First-principles data

Task: estimate the PBE0@PBE result for the (100) face of theta-Al₂O₃ (5.8 Å slab).
Answer: calculated lowest direct band-gap energy E_dir 6.754 eV
Experiment gives bulk Al2O3 (α, R-3c) a band gap of 8.7 eV (single crystal).

Task: estimate the GGA-PBEsol result for the (11-20) face of LiGaGe (#186) (4.2 Å slab).
Answer: calculated band gap Eg 0.19 eV

Task: estimate the rVV10 result for Sn₂PbGe₅Te₂Se₆ (#8).
Answer: mean Ge–neighbor distance (3 nearest neighbors) 2.705 Å and mean Pb–neighbor distance (3 nearest neighbors) 3.022 Å

Task: estimate the HSE06@PBE result for ordered Ga₀.₅Al₀.₅As₀.₅P₀.₅ (#6).
Answer: calculated width of the largest electronic gap close to EF 1.985 eV and calculated electronic gap between occupied and empty levels 1.985 eV

Task: estimate the GGA-PBEsol result for the (10-10) face of δ-AuSn (18.8 Å slab).
Answer: surface formation energy 0.68 J/m^2

Q: What does GGA-PBE give for the (110) surface of AgCuAl2 (P4mm) (6.0 Å film)?
A: The density of states within about 0.2 eV of the Fermi energy is 0.363 states/eV per atom.

Task: estimate the MACE-MPA-0 (machine-learned potential) result for the (010) face of SnGeSb₂Te₅ (#8) (9.2 Å slab).
Answer: surface formation energy 0.15 J/m^2

Q: What does r²SCAN give for the (001) face of TaW₂ (#69) (13.5 Å slab) (remark: doubtful: it includes the strain energy of another functional's geometry)?
A: The surface formation energy is 3.50 J/m^2.

Q: What does PBE+D3(BJ) give for ordered W₀.₅Mo₀.₅Se₁.₅Te₀.₅ (#10)?
A: The formation energy is -0.49 eV atom⁻¹.

Q: What does HSE give for LiMnAsO4 (Pnma) (remark: not the ground state)?
A: The total magnetic moment per atom is 0.71 Bohr magnetons per atom.

Q: What does GGA-PBE give for TiMoGe₂ (#187)?
A: The elastic stiffness c13 is 127.0 GPa, the elastic stiffness c33 is 263.0 GPa, the elastic stiffness c44 is 110.4 GPa, the νH is 0.287, the vL (polycrystal) is 5.673 km/s and the vt (polycrystal) is 3.100 km/s.

Q: What does PW91 give for the (001) face of TiPtSi (#62) (7.4 Å slab)?
A: The calculated band gap Eg is 0.00 eV.

Task: estimate the PBE0@PBE result for the (010) face of m-ZrO₂ (10.4 Å slab).
Answer: valence band maximum below the vacuum level 5.07 eV

Q: What does PBE+D3+U give for the (100) face of Zn₃O₂S (#44) (6.9 Å slab)?
A: The electron affinity (EA) is 4.19 eV.

Task: estimate the SevenNet-l3i5 (machine-learned potential) result for Co₃Ir₆Ag₂Cu (#6).
Answer: bulk modulus B0 225 GPa

Q: What does GGA-PBEsol give for a neutral V_Sn center (next to 1 C) in Sn₃CGe₂ (#156) (24-atom supercell)?
A: The largest displacement magnitude among host-lattice atoms is 0.733 Å.

Task: estimate the GGA-PBE result for the (0001) face of rhombohedral Sb (11.1 Å slab).
Answer: surface formation energy 0.16 J/m^2

Task: estimate the GGA-PBE result for a neutral N vacancy (next to 6 Ti) in ZrTiN2 (R-3m) (32-atom cell).
Answer: density of states within about 0.4 eV of the Fermi energy 0.387 states/eV per atom

Task: estimate the GGA-PBE result for the (111) face of PtIn₂ (#225) (7.3 Å slab) (remark: doubtful: it includes the strain energy of another functional's geometry).
Answer: surface formation energy 0.71 J/m^2

Q: What does PET-MAD-S 1.6 (machine-learned potential) give for a neutral Si_Ge center in Si₄C₃Ge (#115) (32-atom host supercell, chemical potentials taken from the elemental phases)?
A: The E_form is -0.27 eV.

Q: What does HSE06@PBE give for the (010) face of SnGe₂SeTe₂ (#8) (6.3 Å slab)?
A: The calculated lowest direct band-gap energy E_dir is 1.065 eV.

Task: estimate the GGA-PBE result for BaSrMnSnO₆ (#156).
Answer: volume per atom 15.2 Å³/atom

Q: What does GGA-PBEsol give for InGaScAlO₆ (#146)?
A: The calculated band gap Eg is 3.07 eV.

Task: estimate the optB86b-vdW result for a neutral Sn vacancy (site 4 of 5) in CdSn5S6 (Pm) (24-atom cell, from the pure elements) (remark: doubtful: it includes the strain energy of another functional's geometry).
Answer: E_form 1.67 eV